With SCAN, we obtain for Cd1 S2 Se1 Zn2 in Cc (remark: doubtful: it includes the strain energy of another functional's geometry) a ΔE_mix vs. Cc CdZn2Se3 and Cc CdZn2S3 of 4.733 meV atom⁻¹.